Task: estimate the r2SCAN meta-GGA result for tetragonal Ga4AuPd3Sr2 (space group P-4m2).
Answer: reflectivity (450 nm) 64 %, reflectivity (550 nm) 72 %, reflectivity (633 nm) 73 % and reflectivity (650 nm) 75 %

Q: What does r2SCAN meta-GGA give for tetragonal RhNiBaSb2 (space group I-4m2)?
A: The reflectivity (450 nm) is 35 %, the reflectivity (550 nm) is 40 %, the reflectivity (633 nm) is 44 % and the reflectivity (650 nm) is 46 %.

Task: estimate the r2SCAN meta-GGA result for monoclinic Ga2PdCa8 (space group C2/m).
Answer: reflectivity (450 nm) 52 %, reflectivity (550 nm) 53 %, reflectivity (633 nm) 56 % and reflectivity (650 nm) 57 %

Task: estimate the r2SCAN+rVV10 result for La4Se3S (space group Cmmm).
Answer: reflectivity (450 nm) 19 %, reflectivity (550 nm) 20 %, reflectivity (633 nm) 49 % and reflectivity (650 nm) 56 %

Q: What does r2SCAN meta-GGA give for Sc3RhGa2 (space group P4/mmm)?
A: The reflectivity (450 nm) is 51 %, the reflectivity (550 nm) is 54 %, the reflectivity (633 nm) is 58 % and the reflectivity (650 nm) is 58 %.

Q: What does r2SCAN meta-GGA give for orthorhombic Ca2GeN2 (space group Cmce)?
A: The reflectivity (450 nm) is 22 %, the reflectivity (550 nm) is 19 %, the reflectivity (633 nm) is 19 % and the reflectivity (650 nm) is 19 %.

Q: What does r2SCAN meta-GGA give for tetragonal ScMg2CBi (space group P4/mmm)?
A: The reflectivity (450 nm) is 51 %, the reflectivity (550 nm) is 52 %, the reflectivity (633 nm) is 49 % and the reflectivity (650 nm) is 49 %.

Q: What does r2SCAN+U give for cubic Fe3MnSr4O12 (space group Im-3m)?
A: The reflectivity (450 nm) is 33 %, the reflectivity (550 nm) is 20 %, the reflectivity (633 nm) is 21 % and the reflectivity (650 nm) is 23 %.

Q: What does r2SCAN meta-GGA give for tetragonal AlGa5Y (space group P4/mmm)?
A: The reflectivity (450 nm) is 67 %, the reflectivity (550 nm) is 76 %, the reflectivity (633 nm) is 78 % and the reflectivity (650 nm) is 79 %.

Task: estimate the r2SCAN meta-GGA result for hexagonal Zr4Hf3 (space group P6_3/m).
Answer: reflectivity (450 nm) 59 %, reflectivity (550 nm) 62 %, reflectivity (633 nm) 59 % and reflectivity (650 nm) 59 %

Task: estimate the r2SCAN meta-GGA result for tetragonal Ag2CuPt5 (space group I4/mmm).
Answer: reflectivity (450 nm) 64 %, reflectivity (550 nm) 69 %, reflectivity (633 nm) 72 % and reflectivity (650 nm) 72 %

Task: estimate the r2SCAN meta-GGA result for tetragonal Ni4Nb5P4 (space group I4/m).
Answer: reflectivity (450 nm) 50 %, reflectivity (550 nm) 51 %, reflectivity (633 nm) 54 % and reflectivity (650 nm) 54 %

Task: estimate the r2SCAN meta-GGA result for tetragonal SnGaPt6 (space group P4/mmm).
Answer: reflectivity (450 nm) 63 %, reflectivity (550 nm) 63 %, reflectivity (633 nm) 64 % and reflectivity (650 nm) 64 %

Task: estimate the r2SCAN meta-GGA result for orthorhombic MoW2Ti3B4 (space group Amm2).
Answer: reflectivity (450 nm) 50 %, reflectivity (550 nm) 54 %, reflectivity (633 nm) 54 % and reflectivity (650 nm) 54 %

Q: What does r2SCAN meta-GGA give for PdAg5Au4 (space group P4/mmm)?
A: The reflectivity (450 nm) is 47 %, the reflectivity (550 nm) is 75 %, the reflectivity (633 nm) is 81 % and the reflectivity (650 nm) is 82 %.

Q: What does r2SCAN meta-GGA give for PdRhTiSe4 (space group Cm)?
A: The reflectivity (450 nm) is 41 %, the reflectivity (550 nm) is 48 %, the reflectivity (633 nm) is 47 % and the reflectivity (650 nm) is 49 %.